Ni substituting for Al at the Σ3 (112)[1-10] symmetric tilt grain boundary in RuAl with the CsCl structure, solute concentration at the boundary of 1 atom/0.87 nm² by RPBE (remark: not checked against measurements; a lower, rearranged form isn't counted) -> E_seg at the most stable segregation site, relative to a substitutional site in bulk RuAl (negative if bound) -0.25 eV
S substituting for Al at the coincidence interface of RuAl(110) with Ti-terminated TiN(111), substituting for Al 1.5 Å from the interface plane, one solute atom per 1.64 nm², matched at 13:21 surface cells, rotated by 11.3°, TiN strained by 1.7% and -1.2% by r2SCAN meta-GGA (remark: not checked against measurements; an idealized interface, with no sites tried inside the TiN) -> energy change on moving the solute from a substitutional site in bulk RuAl to the segregation site -1.19 eV
Al substituting for Ru at the coincidence interface of RuAl(110) with Si-terminated 3C-SiC(111), substituting on the most open Ru site, one antisite atom per 1.64 nm², matched at 13:20 surface cells, rotated by 16.1°, SiC strained by 0.8% and -1.3% by r2SCAN meta-GGA (remark: not checked against measurements; an idealized interface, with no sites tried inside the SiC; the host has moments that may be an artifact) -> energy change on moving the solute from a substitutional site in bulk RuAl to the segregation site 0.63 eV
Mn substituting for Ru at the metastable form of the coincidence interface of RuAl(110) with O-terminated α-quartz SiO2(0001), Ru replaced by a solute atom 2.6 Å from the interface, coverage one solute per 1.26 nm², 10 and 6 surface cells matched, relative rotation 0°, SiO2 strained 1.1% and -1% by r2SCAN meta-GGA (remark: not checked against measurements; an idealized interface, with no sites tried inside the SiO2; the partner has distorted; the clean interface may be only metastable; the host has moments that may be an artifact; the interface was relaxed in a higher electronic state) -> energy change on moving the solute from a substitutional site in bulk RuAl to the segregation site -1.04 eV
Cl substituting for Ru at the RuAl(110)/Ta-terminated WC-type TaN(0001) coincidence interface, Ru replaced by a solute atom 0.7 Å from the interface, coverage one solute per 1.51 nm², 6 and 10 surface cells matched, relative rotation 24.7°, TaN strained 1.6% and -0.5% by r2SCAN meta-GGA (remark: not checked against measurements; an idealized interface, with no sites tried inside the TaN) -> energy change on moving the solute from a substitutional site in bulk RuAl to the segregation site -0.46 eV